Crystal & Symmetry & Case & Theory & Remark & Energy of substitution [eV] \\
\hline
khatyrkite (Al$_{2}$Cu) & - & silver atom occupying a copper lattice site, 1 in 8 & AM05 & doubtful: it includes the strain energy of another functional's geometry & 0.77 \\
TiSn$_{3}$Se$_{8}$ & #164 & bismuth atom occupying a tin lattice site (site 2 of 2), 1 in 9 & MACE-MPA-0+D3(BJ) (machine-learned potential) & - & 0.77 \\
CSi$_{5}$ & #12 & phosphorus atom occupying a carbon lattice site, 1 in 6 & DFT (r2SCAN) & - & -1.22 \\
NbAs & #109 & hafnium atom occupying a niobium lattice site, 1 in 18 & DFT (PBEsol) & - & -0.42 \\
ordered Ga$_{0.5}$Al$_{0.5}$P & #115 & zinc atom occupying an aluminum lattice site, 1 in 8 & DFT (PBE) & - & 1.41 \\
TiW & #65 & scandium atom occupying a titanium lattice site, 1 in 16 & DFT (PBEsol) & - & 0.85 \\
CoNiSi4 & P4/mmm & Fe substituting for Co, 1 in 4 & DFT (LDA) & doubtful: it includes the strain energy of another functional's geometry & 0.29 \\
LuF$_{3}$ & #164 & cadmium atom occupying a lutetium lattice site, under +1.2% of biaxial strain in the (0001) plane, 1 in 9 & DFT (PBE) & doubtful & 10.86 \\
chalcopyrite CdGeAs2 & I-42d & Sn substituting for Ge, 1 in 8 & r²SCAN+rVV10 & doubtful: it includes the strain energy of another functional's geometry & -0.11 \\
rock salt CsF & #225 & rubidium atom occupying a cesium lattice site, 1 in 16 & DFT (PBEsol) & - & 0.04 \\
HfZrSi2O8 & I-4m2 & Ti substituting for Si (site 1 of 2), 1 in 6 & DFT (PBEsol) & doubtful & 0.22 \\
ordered InAs$_{0.5}$Sb$_{0.5}$ & #99 & tellurium atom occupying an arsenic lattice site (site 1 of 4), 1 in 8 & PET-MAD-S 1.6 (machine-learned potential) & - & -0.14 \\